First-principles data

With PBEsol + transition-state theory with r2SCAN vibrations, we obtain for CoSi2 (space group Fm-3m) (0.2 at% Co above stoichiometry) (remark: the same calculation in r2SCAN missed its lab check on diffusion in compounds; the vibrations may not be converged with the k-points; a lower path may exist) a log10 of the mass-transport (non-tracer) diffusion coefficient of Co in cm²/s at 100 °C of -38.2, a log10 of the mass-transport (non-tracer) diffusion coefficient of Co in cm²/s at 300 °C of -26.2 and a log10 of the mass-transport (non-tracer) diffusion coefficient of Co in cm²/s at 400 °C of -22.8.